Calculated properties

When the initial uptake of RuO4 after the inhibitor isopropanol (100 Pa; a layer with a one-molecule gap in each cell wherever it stays) on TiN(100) (bare) vs. a-Si3N4 (NH2: 4.3 nm⁻², NH: 4.3 nm⁻²) (gas-phase precursor at a pressure of 10 Pa) is calculated with transition-state theory on rev-vdW-DF2//r²SCAN+rVV10 (no better than guessing on published processes) (remark: this method missed its lab check on sticking probabilities; first steps on ideal surfaces, not a film's selectivity; one patch of a glass that a learned potential made; the limits are for a further step that takes 1 s or no time; the slab has a lower form; this approach missed its lab check on selectivity; uptake on Si3N4 is rough; uptake on TiN(100) is rough), the lower limit of lg(r_TiN(100)/r_Si3N4) at 350 °C is 7.8 and the upper limit of log10 of the uptake rate on TiN(100) over that on Si3N4 at 350 °C is 10.1.